DFT results

orthorhombic Ca2CoRh2Ir2B4 (#69) was studied in r2SCAN meta-GGA, where its electric field gradient Vzz at Ir equals 17.2 ×10²¹ V/m² and its EFG asymmetry (Ir) equals 0.23.
Sr2NiAu (Amm2) was studied in r2SCAN meta-GGA, where its electric field gradient Vzz at Au equals 17.7 ×10²¹ V/m² and its EFG asymmetry (Au) equals 0.83.
trigonal barium strontium telluride BaSr2Te3 (#164) was studied in HSE06+SOC, where its intrinsic a-axis thermopower at 900 K equals -326 uV/K and its Seebeck coefficient Sc of the undoped material at 900 K equals -306 uV/K.
tetragonal intermetallic Co4PtIn5 (#123) was studied in r2SCAN+SOC, where its MAE density equals -0.25 MJ/m³ and its MAE equals -0.062 meV per magnetic atom.
Zn(OH)2 (P212121) was studied in r2SCAN meta-GGA, where its rms vibrational amplitude of H in the a direction at 298 K equals 0.158 Å, its root-mean-square displacement of hydrogen atoms along b at 298 K equals 0.163 Å and its root mean square atomic displacement (H, ∥ c, 298 K) equals 0.150 Å.
ScCrN2 (R-3m) was studied in r2SCAN meta-GGA, where its Curie-Weiss temperature θCW equals -542 K.
Within r2SCAN meta-GGA, MgNbFeIr (F-43m) is found to have a total DOS at the Fermi energy of 0.52 per eV per atom and a bare Sommerfeld coefficient of 4.92 mJ/(mol K²).
Within r2SCAN+SOC, hole-type charge carriers in hexagonal Ba(BF4)(PF6) (#189) (remark: The holes are so heavy that they may hop rather than move in bands, which the calculation assumes) is found to have a (S²σ/τ)_max at T = 300 K of 2.4 ×10¹⁰ W/(m K² s).
Within r2SCAN meta-GGA, tetragonal intermetallic Cu4Au2Zn (#139) is found to have a magnitude of e²qQ/h at the Au site of 217 MHz and a highest NQR transition frequency for Au of 112 MHz.
Sr6Au2Ga (Fmmm) was studied in r2SCAN+rVV10, where its net magnetization equals 0.0 μB/atom.
an aluminum arsenide (110)/lead selenide (100) heterostructure was studied in r2SCAN+rVV10 with HSE06 band edges (remark: this method missed its lab check), where its valence band offset of the film with respect to the substrate equals -0.09 eV and its conduction band offset of the film with respect to the substrate equals 1.73 eV.
Within HSE06+SOC, conduction electrons in rhombohedral As2TeSe2 (#160) is found to have a (PF/τ)_max (600 K, abs(S) ≥ 100 μV/K) of 43 ×10¹⁰ W/(m K² s).